Calculated properties

[TASK] SiO2 on Si(001) under 1.5% biaxial compression, Si dangling bond (backed by three Si, a model of the Pb1 centre) near the interface, 1.0 Å into the Si from interface 1 (remark: one site in one model; the same calculation in HSE06 failed its lab check): effective correlation energy U (charge 0) = 1.03 eV
[harmonic transition-state theory on RPBE//rev-vdW-DF2] I atom transfer from adsorbed CH₃I to the Si-terminated Mo₃Si(110) surface, leaving CH₃*: log10 of the forward rate constant in s⁻¹ (200 °C) = 3.5, log10 of the forward rate constant in s⁻¹ (300 °C) = 5.1, log10 of the forward rate constant in s⁻¹ (400 °C) = 6.2, log10 of the backward rate constant in s⁻¹ (300 °C, per site at unit coverages) = -5.1, log10 of the reaction probability per collision from the gas (300 °C) = -9.4